Q: What does DFT-r2SCAN give for BaCa2TiO5 [#71]?
A: The electronic dielectric constant is 4.36, the lowest zone-center optical phonon frequency is 86 cm-1, the highest zone-centre phonon wavenumber with the longitudinal-optical (LO) correction is 734 cm-1 and the mean wavenumber of the polar vibrational modes is 135 cm-1.

Q: What does DFT-r2SCAN give for NaLi(NO3)2 [#7]?
A: The electronic dielectric constant is 2.35, the lowest optic-mode frequency ω_opt,min is 64 cm-1, the highest zone-centre phonon wavenumber with the longitudinal-optical (LO) correction is 1502 cm-1 and the 1/ε_∞ − 1/ε_0 is 0.302.

Task: estimate the DFT-r2SCAN result for K2AgAuTe2 [#10].
Answer: electronic dielectric constant 6.04

Task: estimate the DFT-r2SCAN result for Pb2SnF6 [Pmc21].
Answer: electronic dielectric constant 3.50

Q: What does DFT-r2SCAN give for KAsF6 [F-43m]?
A: The electronic dielectric constant is 1.80.

Task: estimate the DFT-r2SCAN result for PbSn(AsO4)2 [#12].
Answer: electronic dielectric constant 3.57, lowest zone-center optical phonon frequency -27 cm-1 and highest zone-centre phonon wavenumber with the longitudinal-optical (LO) correction 938 cm-1

Task: estimate the DFT-HSE06 result for Sr2AuSb [#225].
Answer: electronic dielectric constant 18.09, lowest zone-center optical phonon frequency 45 cm-1 and highest zone-centre phonon wavenumber with the longitudinal-optical (LO) correction 139 cm-1

Task: estimate the DFT-r2SCAN result for Sm3AuSnS7 [P63].
Answer: electronic dielectric constant 7.44, lowest zone-center optical phonon frequency 44 cm-1, highest zone-centre phonon wavenumber with the longitudinal-optical (LO) correction 401 cm-1 and mean wavenumber of the polar vibrational modes 116 cm-1

Task: estimate the DFT-r2SCAN result for AgInSn2S4 [C2/m].
Answer: electronic dielectric constant 11.05

Q: What does DFT-r2SCAN give for La2ZnSi3O10 [#2]?
A: The electronic dielectric constant is 3.56, the lowest zone-center optical phonon frequency is 64 cm-1, the highest zone-centre phonon wavenumber with the longitudinal-optical (LO) correction is 1034 cm-1 and the mean wavenumber of the polar vibrational modes is 107 cm-1.

Task: estimate the DFT-r2SCAN result for NaYMgSb2 [#156].
Answer: electronic dielectric constant 11.25

Task: estimate the DFT-HSE06 result for CaNb2O6 [P-31m].
Answer: electronic dielectric constant 4.03, lowest zone-center optical phonon frequency -110 cm-1 and highest zone-centre phonon wavenumber with the longitudinal-optical (LO) correction 764 cm-1

Q: What does DFT-r2SCAN give for CdSb2S4 [R-3m]?
A: The electronic dielectric constant is 12.37.

Q: What does DFT-r2SCAN give for Ca2CdP2 [#36]?
A: The electronic dielectric constant is 8.35.

Task: estimate the DFT-r2SCAN result for KNaAu2Te2 [#72].
Answer: electronic dielectric constant 5.70, lowest zone-center optical phonon frequency 23 cm-1 and highest zone-centre phonon wavenumber with the longitudinal-optical (LO) correction 207 cm-1

Q: What does DFT-r2SCAN give for CsPb3LaTe5 [#160]?
A: The electronic dielectric constant is 9.58.

Task: estimate the DFT-r2SCAN result for Rb2GeIBr3 [#8].
Answer: electronic dielectric constant 4.10, lowest zone-center optical phonon frequency 30 cm-1, highest zone-centre phonon wavenumber with the longitudinal-optical (LO) correction 188 cm-1 and mean wavenumber of the polar vibrational modes 57 cm-1

Q: What does DFT-r2SCAN give for KScMo2O8 [#164]?
A: The electronic dielectric constant is 3.13, the lowest zone-center optical phonon frequency is 52 cm-1, the highest zone-centre phonon wavenumber with the longitudinal-optical (LO) correction is 986 cm-1 and the mean wavenumber of the polar vibrational modes is 138 cm-1.

Task: estimate the DFT-r2SCAN result for Rb2B2Se7 [#15].
Answer: electronic dielectric constant 4.74

Q: What does DFT-r2SCAN give for KI2O5F [#7]?
A: The electronic dielectric constant is 3.23.

Q: What does DFT-r2SCAN give for ZnMoO4 [P2/c]?
A: The electronic dielectric constant is 5.46, the lowest zone-center optical phonon frequency is 91 cm-1 and the highest zone-centre phonon wavenumber with the longitudinal-optical (LO) correction is 899 cm-1.

Task: estimate the DFT-r2SCAN result for CdC2O4 [#14].
Answer: electronic dielectric constant 2.96, lowest zone-center optical phonon frequency 82 cm-1 and highest zone-centre phonon wavenumber with the longitudinal-optical (LO) correction 1741 cm-1

Task: estimate the DFT-r2SCAN result for Tl2TiS3 [#11].
Answer: electronic dielectric constant 10.99, lowest zone-center optical phonon frequency -21 cm-1 and highest zone-centre phonon wavenumber with the longitudinal-optical (LO) correction 371 cm-1

Q: What does DFT-PBEsol give for NaLi2BN2 [#139]?
A: The electronic dielectric constant is 3.47, the lowest zone-center optical phonon frequency is 13 cm-1 and the highest zone-centre phonon wavenumber with the longitudinal-optical (LO) correction is 1803 cm-1.